GGA-PBEsol gives γ-molybdenum monocarbide [P-6m2] a ρ0 × λ (∥ c) of 18.35 10⁻¹⁶ Ω m².